When a free-standing 2D crystal of tungsten(IV) sulfide (WS₂) (+3% uniaxial strain along a shortest lattice vector) is calculated with DFT-PBE (remark: without LO-TO splitting), the top optical phonon is 420 cm-1.

When tetragonal Na₃V₆N₁₁ [P4bm] (at 2.5 GPa) is calculated with r²SCAN+rVV10, the mean electron mass is 1.63 m_e.

We ran DFT (LDA) on a free-standing 2D crystal of ZrSn₃S₈ (-1.2% biaxial strain in its plane) and found that its electron affinity is 6.13 eV.

When tetragonal Lu₂ScAlO₆ [P4/mmm] is calculated with PW91, the energy of formation is -3.02 eV/atom.

When monoclinic Mn₂IrNi [C2/m] is calculated with SevenNet-0 (machine-learned potential), the elastic Debye temperature is 350.3 K.

We ran DFT-PBEsol on orthorhombic Ge₂CSe₆ [C222] and found that its volume is 29.4 Å³/atom.

We ran DFT-PBEsol on rhombohedral YSc₂Al₂N₅ [R3m] (R3m order with 10% unlike pairs) and found that its density of states within about 0.4 eV of the Fermi level is 0.040 states/eV per atom and its energy relative to the R3m order with 20% unlike pairs is 3.283 meV/atom.

When SrAl2ZrO6 [R32] is calculated with DFT-PBEsol (remark: doubtful), the mean electron mass is 1.65 m_e.